Calculated properties

In the lab, MnZn3 (α) shows an ordered moment of 2.5 μB (for Mn, neutron diffraction).
Q: What does r2SCAN give for MnZn3 (P63/mmc, No. 194)?
A: The largest atomic moment is 3.75 μB, the magnetisation is 0.76 T, the size of the spin polarisation at Fermi level is 33 % and the lead of parallel spins over the best other order is 24 meV per magnetic atom.